First-principles data

DFT (PBEsol) predicts that a (100) slab of Rh2Ge (t ≈ 11 Å, outermost Rh atoms replaced with Au) has a vacuum work function of 4.62 eV.
DFT (PBEsol) gives the (11-20) surface of TaFeGe in P63mc (6.1 Å film) (remark: doubtful) a surface energy γ of 2.42 J/m².